A neutral Fe vacancy defect (Vac_{Fe}) in monoclinic MnFe2Co3Ni6 (P2/m) (24-atom cell, from the pure elements) was studied in DFT-PBEsol, where its formation energy equals 2.3 eV. Within hybrid DFT (HSE06), neutral S on the Ge site (S_{Ge}) (site 3 of 5) in monoclinic ordered GeS0.375Te0.625 (Cm) (32-atom cell, from the pure elements) (remark: doubtful: it includes the strain energy of another functional's geometry) is found to have a formation energy of 1.4 eV. A neutral Ti vacancy defect (Vac_{Ti}) (site 6 of 7) in monoclinic Ti7MoCN3 (Cm) (36-atom cell, from the pure elements) was studied in r²SCAN+SOC (remark: doubtful: it includes the strain energy of another functional's geometry), where its formation energy equals 4.2 eV. A neutral S vacancy (site 1 of 5) in Pb5ZnS5Te (P1) (24-atom cell, from the pure elements) was studied in PET-MAD-S 1.6 (machine-learned potential), where its formation energy equals 2.5 eV. Within BEEF-vdW, a neutral B interstitial in SrZn2In (R3m) (32-atom cell, from the pure elements) (remark: doubtful: it includes the strain energy of another functional's geometry) is found to have a formation energy of 1.6 eV. Within SevenNet-0 (machine-learned potential), a neutral O interstitial in AuCu2Sn3 (P-3m1) (36-atom cell, from the pure elements) is found to have a formation energy of -0.6 eV. A neutral Pt vacancy defect (Vac_{Pt}) (site 2 of 4) in tetragonal Pt9Pd2Au (P4/mmm) (24-atom cell, from the pure elements) was studied in hybrid DFT (HSE06) (remark: doubtful: it includes the strain energy of another functional's geometry), where its formation energy equals 0.9 eV. Within DFT (r2SCAN), a neutral C interstitial in Hf6TiC7 (R-3m) (42-atom cell, from the pure elements) is found to have a formation energy of 2.8 eV. Within BLYP, a neutral He interstitial in Ge6TeSe5 (Cm) (36-atom cell, from the pure elements) (remark: doubtful: it includes the strain energy of another functional's geometry) is found to have a formation energy of 1.5 eV. Within DFT-PBEsol, a neutral La vacancy defect (Vac_{La}) in tetragonal LaRh2B2N (I4/mmm) (30-atom cell, from the pure elements) is found to have a formation energy of 4.8 eV. Within DFT-PBEsol, a neutral O vacancy (site 2 of 4) in La2TaNbO8 (C2) (24-atom cell, from the pure elements) is found to have a formation energy of 5.8 eV. Within PET-OMat-S (machine-learned potential), a neutral Al vacancy defect (Vac_{Al}) (next to 8 Al, 3 Ti and 1 W) in monoclinic TiNbWAl9 (Cm) (36-atom cell, from the pure elements) is found to have a formation energy of 2.0 eV.